Simulation summary

Formula  Symmetry  Method  Result
NaCaClBr$_{2}$  Cmcm, No. 63  GGA-PBEsol  average volume per atom 27 A^3/atom
α-P$_{3}$N$_{5}$  C2/c, No. 15  GGA-PBEsol  Debye temperature (elastic) 796.9 K